formula; symmetry; case; method; remark; maximum zone-center phonon frequency (no LO-TO splitting) [cm-1]
monoclinic Rb₅TlC₂O₆F₂; Pm, monoclinic; -; r2SCAN; without LO-TO splitting; 1435
tetragonal Nb₄C₃N; P4/mmm, tetragonal; -; PBEsol; without LO-TO splitting; 624
SnZr3CGe3; P3m1; -; PBEsol; without LO-TO splitting; 661
orthorhombic TaIrCu; Cmcm, orthorhombic; -; HSE06; without LO-TO splitting; 276
Nowotny–Juza LiZnN; -; -; PBEsol; without LO-TO splitting; 480
tetragonal BeZn₃Te₄; I-42m, tetragonal; -2% biaxial strain in the (001) plane; r2SCAN; without LO-TO splitting; 444
trigonal Ti₆O; P-31m, trigonal; -1% uniaxial strain along [11-20]; r2SCAN; without LO-TO splitting; 510
rhombohedral ordered Cs₀.₅K₀.₅H; R3m, rhombohedral; -; r2SCAN; without LO-TO splitting; 759
GaAlS2Se; Cm; +1% biaxial strain in the (100) plane, other dimensions held; rVV10; without LO-TO splitting; 469
RbHS; P21/m; -; PBEsol; without LO-TO splitting; 2563
tetragonal Cs₂PbF₂Cl₂; I4/mmm, tetragonal; -; HSE06; without LO-TO splitting; 178
monoclinic Li₂YAlSeS₃; Pm, monoclinic; -; PET-OMat-S+D3(BJ) (machine-learned potential); without LO-TO splitting; 382
hexagonal InScAu₂Si₂; P-6m2, hexagonal; -; PET-OMAD-S (machine-learned potential); without LO-TO splitting; 320
rhombohedral Rb₂InBiI₆; R-3, rhombohedral; -; r2SCAN; without LO-TO splitting; 110
tetragonal SrPbSe₂; P4/mmm, tetragonal; -; PET-OMat-S (machine-learned potential); without LO-TO splitting; 143
hexagonal Ni₃In; -; +1.5% biaxial strain in the (11-20) plane; r2SCAN; without LO-TO splitting; 260